First-principles data

At the DD-r2SCANH with spin-orbit coupling level, YScO2(O2) (Cm, #8) shows a computed energy gap of 6.43 eV. According to r2SCAN+rVV10, LiPbInO4 (P4322, #95) has a computed energy gap of 1.85 eV. Measurements on Cd4GeS6 (Cc) find a band gap of 2.49 eV (single crystal, direct, photocurrent quantum yield spectra). According to r2SCAN+rVV10, cadmium thiogermanate (Cc, #9) has a computed energy gap of 1.84 eV. When HfO2 (P21/c) is measured, the band gap is 5.8 eV (monoclinic). According to DD-r2SCANH with spin-orbit coupling, monoclinic hafnium dioxide has a computed energy gap of 6.54 eV. At the HSE06 hybrid DFT level, Cu2MgGeSe4 (Pmn21) shows a computed energy gap of 1.40 eV. At the r2SCAN meta-GGA level, Sc4C2As (R-3m, #166) shows a computed energy gap of 0.00 eV. According to HSE06 hybrid DFT, zirconium orthogermanate (I41/a, #88) has a computed energy gap of 5.83 eV. At the HSE06 hybrid DFT level, CdSnSbP (Cc, #9) shows a computed energy gap of 0.54 eV. According to r2SCAN meta-GGA, PtAg2 (P-3m1, #164) has a computed energy gap of 0.00 eV. According to r2SCANh, CuGa3As2Te2 (P-4m2, #115) has a computed energy gap of 0.90 eV. According to HSE06 hybrid DFT, Bi4ZnO9 (P2/c, #13) has a computed energy gap of 2.60 eV. At the HSE06 hybrid DFT level, LiGdS2 (R-3m, #166) shows a computed energy gap of 2.47 eV. When LiGaTe2 (I-42d) is measured, the band gap is 2.31 eV (chalcopyrite). At the DD-r2SCANH with spin-orbit coupling level, chalcopyrite lithium gallium ditelluride shows a computed energy gap of 2.57 eV. At the r2SCAN+rVV10 level, CsSmZnTe3 (Cmcm, #63) (remark: 4f levels left out) shows a computed energy gap of 1.64 eV. According to HSE06 hybrid DFT, In2SeS (P3m1) has a computed energy gap of 1.05 eV. According to r2SCAN meta-GGA, quadruple perovskite CaCu3Mn4O12 has a computed energy gap of 0.33 eV. At the G0W0 with spin-orbit coupling level, ScSbTe3 (R3m, #160) shows a computed energy gap of 0.50 eV. At the HSE06 hybrid DFT level, WFe15P64 (P1) shows a computed energy gap of 1.00 eV. According to an optimally tuned hybrid with spin-orbit coupling, double perovskite Ba2YBiO6 (Fm-3m) has a computed energy gap of 4.42 eV. According to HSE06 hybrid DFT, Ag5SiO4 (Pnnm, #58) has a computed energy gap of 1.53 eV. According to HSE06 hybrid DFT, Ca2Sb2O5 (P21/m, #11) has a computed energy gap of 2.84 eV. At the DD-RSH-CAM with spin-orbit coupling level, InSbS3 (Cmc21, #36) shows a computed energy gap of 1.14 eV. At the r2SCAN+rVV10 level, CuPtAsSe2 (Cmc21) shows a computed energy gap of 0.00 eV. According to HSE06 hybrid DFT, Bi3In5O12 (Ia-3d) has a computed energy gap of 3.64 eV.